{"formula": "FeGeF7", "sg": "P42/mmc", "xc": "r2SCAN+U+rVV10", "magnetic moment [μB/atom]": 0.00}
{"formula": "Fe3Co3Ga2", "sg": "Amm2", "xc": "r2SCAN meta-GGA", "magnetic moment [μB/atom]": 1.75}
{"formula": "Co2GaTaS6", "sg": "P21/m", "xc": "r2SCAN+rVV10", "magnetic moment [μB/atom]": 0.00}
{"formula": "CuFeRh2O5", "sg": "P-6m2", "xc": "HSE06 hybrid DFT", "remark": "the magnetic order is undecided", "magnetic moment [μB/atom]": 0.00}